{"formula": "LaFe2C2", "sg": "I4/mmm", "xc": "GGA-PBEsol", "softest optical mode frequency at q = 0 (negative if unstable) [cm⁻¹]": 105.0}